DFT results

Within HSE06 hybrid DFT, Zr2HfN4 (space group Cmcm, No. 63) is found to have a computed E_g of 0.72 eV.